compound  symmetry  case  functional  lattice strain perpendicular to the (0001) planes [%]
hexagonal LiO  P63/mmc  -1.5% biaxial strain in the (0001) plane  PBEsol  0.262
ZrTe2  P-3m1  +0.5% biaxial strain in the (0001) plane  PBE+D3(BJ)  -0.240
Ti5Pt5Ge3Si2  R3m  +2.4% (0001) biaxial strain  PBEsol  -1.751
BaMo6S8 Chevrel phase  -  +1.6% (0001) biaxial strain  PBEsol  -0.502
MoSeTe  P-6m2  +2% (0001) biaxial strain  rev-vdW-DF2  -1.050
Hf2ZrS5Se  P3m1  -0.75% (0001) biaxial strain  r²SCAN+D3(BJ)  0.331
Cu6ZnGe  P-6m2  +0.8% (0001) biaxial strain  PBEsol  -0.567
ordered W0.5Mo0.5Se2  P-3m1  +1% (0001) biaxial strain  PBE+D3(BJ)  -0.388